First-principles data

At the HSE06 + spin-orbit coupling level, negative charge carriers (e⁻) in SrLa$_2$WO$_7$ [P2$_1$/c, No. 14] (remark: The electrons are so heavy that they may hop rather than move in bands, which the calculation assumes) shows a maximum S²σ/τ at 300 K of 7.0 ×10¹⁰ W/(m K² s), a maximum S²σ/τ at 600 K of 9.5 ×10¹⁰ W/(m K² s) and a maximum S²σ/τ at 900 K of 9.6 ×10¹⁰ W/(m K² s). At the r2SCAN and r2SCAN+rVV10 level, BaLa2Se4 [I-42d] shows an electronic dielectric constant of 7.45, an ionic dielectric constant of 12.0, a n of 2.73, a birefringence δ of 0.041, a sub-gap reflectivity R of 0.215 and a clamped-ion polarisability of 32.3 Å³ per formula unit.